Computed values

Task: estimate the r2SCAN result for fcc Cu(110) capped with a thin melt-quenched TaN layer (layer atom density 44 per nm², sample mean (N = 2), simulation cell area 108 Å²) (remark: a learned potential made the layer).
Answer: mean Cu-N bond length between added atoms and substrate 2.17 angstrom and mean Cu-Ta bond length between added atoms and substrate 2.87 angstrom